Calculated properties

Formula, Case, Functional, Remark, Result
"initially bare monoclinic ZrO2(-111), then modified (O replaced by 2 F: 10.5 per nm²)", "recoil ejection of ZrF from the surface, kick along the outward normal to the group ZrF as a whole with ligands that it shared with its neighbours, which has 3 Zr-O, 4 Zr-F and 1 F-Zr bonds to the surface and whose Zr lies 4.33 Å below the highest atom, 1.33 nm² cell at 0 K", PBEsol on r2SCAN geometries, not checked against measurements, single-point removal energy of neutral ZrF with no geometry optimization 21.43 eV
interstitial O near the interface of HfO₂/SiO₂ on Si(110), "3.3 Å into the Si from interface 1, the upper (110) face of Si against SiO2, bonded to 2 Si at charge 0", HSE06, one site in one model; shallow levels aren't counted, single stable charge state over the full range of E_F in the Si gap 0.00 e